Computed values

Ge₂SiAs₃ (space group C2/m) by r2SCAN+D4 → net spin moment 0.0 μ_B/atom